crystal; space group; functional; result
BaSe8Zr4; R-3m; r²SCAN+rVV10; "mean Bader charge on barium atoms 1.50 e; mean Bader charge on zirconium atoms 1.93 e; mean Bader charge on selenium atoms -1.16 e"
Co3Fe4O24P6; P-1; r²SCAN+U; "elastic stiffness constant C11 270 GPa; elastic stiffness constant C12 85.7 GPa; elastic stiffness constant C13 72.3 GPa; elastic stiffness constant C22 202 GPa; elastic stiffness constant C23 87.9 GPa; elastic stiffness constant C33 176 GPa"